DFT results

Ba8Bi2O11 in P21/c; DFT-r2SCAN; formation energy from the elements -2.43 eV/atom
K5(CN2)2(NH2) in Pccn; r2SCAN+rVV10; volume per atom 16.2 Å^3/atom
I-copper tungsten sulfide(001) surface in I-42m; HSE06, as a correction to r2SCAN+rVV10; ionization energy I from DFT-HSE06 6.26 eV; HSE06 electron affinity 4.00 eV
ScZrPd2 in Fm-3m; DFT-r2SCAN; shear modulus 29 GPa; Young's modulus 81 GPa
TaWSi(11-21) surface in P-62m; DFT-r2SCAN (remark: on the WSi side of (11−21), with the saddle 0.13 eV below the gas); activation barrier Ea for dissociative adsorption of CH4(g) calculated with the r2SCAN functional 0.00 eV
tungsten hemiboride (W2B) in I4/mcm; DFT-r2SCAN; shear modulus 171 GPa; Young's modulus 442 GPa
LaPaTiN3 in Imm2; DFT-r2SCAN; formation energy from the elements -1.64 eV/atom
D022 TaNi3; DFT-r2SCAN; shear modulus 104 GPa; Young's modulus 274 GPa
Bi6Zn2Te4Se2S5 in P-3m1; r2SCAN+rVV10; volume per atom 28.3 Å^3/atom
Ca4RuO6 in R-3c; DFT-HSE06; calculated energy gap 1.92 eV
rock-salt erbium monoantimonide; r2SCAN+rVV10; density 8.43 g cm⁻³; formation energy ΔEcp relative to the most competing phases -296 meV atom⁻¹; density of states at the Fermi level 0.11 per eV per atom
MgGa2SiN4 in Pmn2_1; r2SCAN+rVV10; density 4.71 g cm⁻³; formation energy ΔEcp relative to the most competing phases 6 meV atom⁻¹; energy of cohesion 5.05 eV/atom
MgBe3Te4 in Pmn21; DFT-HSE06; calculated energy gap 3.01 eV
In2Ti4N3 in R-3m, no spin; DFT-r2SCAN; volume per atom 13.2 Å^3/atom
Sr27O26 in Fm-3m; DFT-r2SCAN; ε_elec from r2SCAN 3.86
LiCu2Mg2Be2Al3S10 in P21; DFT-r2SCAN; energy separation to the next conduction band at the CBM 0.38 eV; minimum splitting between the top two valence bands near the VBM 0.00 eV; hole effective mass in the lightest direction 3.73 m0; mh* along the heaviest direction 8.54 m0; splitting between the spin-up and spin-down valence band maxima 0.00 eV; energy separation between the highest and second-highest valence bands at the VBM k-point 0.03 eV